Calculated properties

[DFT (r2SCAN)] ZnIn2SnO6 [R3], -2.4% [0001] uniaxial strain: wavenumber of the lowest-lying optical phonon at the Brillouin zone centre (negative if imaginary) = 120.3 cm-1, mean electronic dielectric constant ε_∞ = 4.378, direction-averaged n(0) = 2.092
[EAM (force field)] TiCo2Al2 [I4/mmm]: wavenumber of the lowest-lying optical phonon at the Brillouin zone centre (negative if imaginary) = 105.8 cm-1
[DFT (r2SCAN)] Ga2Al2BAs5 [R3m], +1% biaxial strain in the (10-10) plane: wavenumber of the lowest-lying optical phonon at the Brillouin zone centre (negative if imaginary) = 48.01 cm-1
[PET-OMAD-S (machine-learned potential)] Mg5Se3Te2 [Imm2]: wavenumber of the lowest-lying optical phonon at the Brillouin zone centre (negative if imaginary) = 36.81 cm-1
[DFT (r2SCAN)] K2NiF4-type Rb2ZnF4 [I4/mmm]: wavenumber of the lowest-lying optical phonon at the Brillouin zone centre (negative if imaginary) = 78.79 cm-1, mean electronic dielectric constant ε_∞ = 2.204, direction-averaged n(0) = 1.484, n_e − n_o = -0.009
[DFT-PBEsol] Ga3AlP2As2 [R3m], biaxial ε_∥ = +3%, (11-20) plane: wavenumber of the lowest-lying optical phonon at the Brillouin zone centre (negative if imaginary) = 54.77 cm-1
[SevenNet-l3i5 (machine-learned potential)] K3AuO2 [Ibam]: wavenumber of the lowest-lying optical phonon at the Brillouin zone centre (negative if imaginary) = 28.02 cm-1
[hybrid DFT (HSE06)] SrPdSb [P-6m2], +3% uniaxial strain along [1-100], other dimensions held: wavenumber of the lowest-lying optical phonon at the Brillouin zone centre (negative if imaginary) = 83.46 cm-1